compound; space group; theory; K0 [GPa]
Ir3SeSTe4; Cm, #8; SevenNet-l3i5 (machine-learned potential); 70
intermetallic ZrTi4; I4/m, #87; EAM (force field); 98
Zn2Hg2S3Te; P3m1, #156; MACE-MPA-0 (machine-learned potential); 45
InAl4N5 (indium aluminum nitride); I-4, #82; PET-OMat-S (machine-learned potential); 176
Cs2CaZn2Se4 (cesium calcium zinc selenide); C2/m, #12; PBEsol; 28
Ti5Nb5Mo2; C2/m; PBEsol; 161
Si4SOSe6; Cm, #8; MACE-MPA-0+D3(BJ) (machine-learned potential); 18
Rb2Na3Br5 (rubidium sodium bromide); C2/m, #12; PET-OMat-S (machine-learned potential); 14